First-principles data

Pt7Co2 [P-31m], on the lattice of Rh2Pt7 | MS-PBEl | D(E) averaged from about 0.2 eV below to about 0.2 eV above E_F: 0.810 states/eV per atom | spin polarization near E_F: -3.82 % | largest single-site spin moment (m_max): 2.217 μB